Calculated properties

| formula | space group | system | functional | cell volume per atom [A^3/atom] |
|---|---|---|---|---|
| La$_2$PdP$_2$ | P6$_3$/mmc | P = 1.5 GPa | PET-OMat-S (machine-learned potential) | 23.3 |
| MgZn$_5$Se$_2$Te$_4$ | P3m1 | ε$_{biax}$ = -1.2% in the (0001) plane | DFT-HSE06 | 27.2 |